Formula; Symmetry; Method; Result
BaSrAs2; P-62m; r²SCAN+rVV10; "quadrupole coupling size (Sr) 14.4 MHz; highest NQR line (Sr) 2.39 MHz"
Cs2Zn2PuTe4; C2/m; r²SCAN+rVV10; site moments (Pu) 5.35 μB